monoclinic F6RbSbTl2 [Cm] by r2SCAN+rVV10 -> formation energy -2.4 eV per atom
tetragonal sodium ferrate(V) (Na3FeO4) [I-42m] by r2SCAN+U -> formation energy -1.4 eV per atom
rhombohedral Eu2HO2 [R3m] by PBE -> formation energy -2.2 eV per atom
rhombohedral rhenium diboride (ReB2) [R-3m] by r²SCAN -> formation energy -0.4 eV per atom